{"formula": "Cd2OSe", "sg": "I-42d", "case": "(110) surface, 3.9 Å film", "xc": "HSE06", "electron affinity χ [eV]": 3.68}
{"formula": "V5Se4", "sg": "I4/m", "case": "(110) surface, 13.0 Å film", "xc": "r²SCAN", "average nearest-neighbor distance [angstrom]": 2.481, "height difference between the highest and lowest nuclei in the film [angstrom]": 11.11, "separation of the closest pair of atoms [angstrom]": 2.452}
{"formula": "FePdNi6", "sg": "P-6m2", "case": "Co substituting for Ni (site 1 of 2), 1 in 18", "xc": "PBEsol", "ΔE_sub [eV]": -0.01}
{"formula": "ZrPt6Sn", "sg": "P4/mmm", "case": "Hf_Zr, 1 in every 4 substituted", "xc": "PBEsol", "N(E) within ~0.4 eV of E_F [states/eV per atom]": 0.309}
{"formula": "Ba3SrBi2S", "sg": "Immm", "xc": "SOGGA", "remark": "doubtful", "m_h* (harmonic average over directions) [m_e]": 0.419}
{"formula": "dimagnesium silicate (Mg2SiO4)", "sg": "P-3m1", "experiment": "Mg2SiO4 (forsterite, Pnma): optical gap 7.5 eV (single crystal, onset of absorption, possibly excitonic, band gap may be higher, optical transmission)", "xc": "HSEsol", "calculated width of the largest electronic gap close to E_F [eV]": 6.558, "calculated energy gap between occupied and unoccupied states [eV]": 6.558}
{"formula": "BaAu11Zn", "sg": "P-1", "case": "neutral V_Au (next to 11 Au, 1 Ba and 1 Zn), periodic cell with 26 atoms", "xc": "HSE06", "N(E) within ~0.4 eV of E_F [states/eV per atom]": 0.232}
{"formula": "TiNi2Si6", "sg": "C2/m", "xc": "PBEsol", "N(E) within ~0.4 eV of E_F [states/eV per atom]": 0.427}
{"formula": "KGeVCl6", "sg": "P312", "case": "neutral K_i, periodic cell with 27 atoms", "xc": "vdW-DF-C09", "net spin magnetization integrated over the cell [μB]": 7, "largest on-site spin moment [μB]": 2.212}
{"formula": "LuPtAl", "sg": "Pnma", "case": "Zr substituting for Lu, 1 in 8", "xc": "PBEsol", "ΔE_sub [eV]": 0.45}
{"formula": "wurtzite aluminium arsenide(11-20)", "sg": "P63mc", "case": "slab thickness = 10.0 Å", "xc": "rSCAN", "remark": "doubtful: it includes the strain energy of another functional's geometry", "γ_surf [J m-2]": 0.77}
{"formula": "Hf2Zn2Ga(110)", "sg": "Cmmm", "case": "slab thickness = 12.0 Å", "xc": "r2SCAN+SOC", "vacuum work function [eV]": 3.80}